compound; symmetry; system; method; calculated band gap [eV]
C10H16N2Se2; P-1; 1 GPa; DD-RSH-CAM; 4.8